Computed values

crystal	symmetry	system	theory	calculated smallest direct gap [eV]
palladium platinum sulfide (PdPtS2)	Pmmm, No. 47	-	HSE	1.163
indium tantalum oxide (InTaO4)	I4_1/a, No. 88	lattice parameters set to BiTaO4 values	HISS	4.894
bismuth gallium aluminum arsenide (BiGa2Al3As6)	P3m1, No. 156	lattice parameters set to InGa2Al3As6 values	r²SCAN	0.743
chalcopyrite ZnSiN2	-	under 15 GPa	HISS	5.471
delafossite CuInO2	R-3m, No. 166	-	HSE	2.647
cesium lithium aluminum chloride (Cs2LiAlCl6)	P-3m1, No. 164	-	HSE	6.174
lead zinc selenide (Pb3Zn2Se5)	R3m, No. 160	+2% biaxial strain in (0001), no Poisson relaxation	DD-RSH-CAM	1.432
magnesium silver titanium selenide (MgAg2TiSe4)	I-4, No. 82	+1.5% [110]/[001] shear strain	HSE	2.383